Simulation summary

compound, case, functional, remark, shortest nonbonded distance from adsorbate B to surface Co [Å], largest change in B-F bond length on adsorption [Å]
"BF3 adsorbed on bare CoSi2(111), ending in a Si-Co-Si trilayer", "coverage 0.91 per nm², intact", r²SCAN+rVV10, "at best metastable, as a reacted form is lower in r2SCAN+rVV10", 3.67, 0.003